Calculated properties

r2SCAN meta-GGA run on Ga33Co34Hf3 (space group No. 83) finished: volume per atom = 12.1 Å3/atom
r2SCAN meta-GGA run on CoLi5N3 (space group No. 59), neutral N vacancy finished: ΔM_tot per vacancy = 1 μB
DFT (PBEsol) run on Ti2HfMg2CN4 (space group No. 160) finished: net spin moment = 0.00 μ_B/atom
HSE06 hybrid DFT run on Na3AgMg4(PO4)4·4H2O (space group No. 1) finished: computed bandgap energy = 5.06 eV